DFT results

Al1 F3 H1 K1 [Cm, #8] by r2SCAN+rVV10 -> mean atomic volume 13.2 Å³ per atom
Rb₃TlPb₄O₆ (rubidium thallium lead oxide) [R3, #146] by r2SCAN -> mean atomic volume 23.9 Å³ per atom